Computed values

According to PBEsol, Zn2SnGeO6 (R3) (+1.5% biaxial strain in the (10-10) plane) has a hole mass (harmonic mean over directions) of 2.392 m_e, an energy relative to the unstrained cell of 4.512 meV/atom and a mean in-plane stress, positive in tension of 4.808 GPa.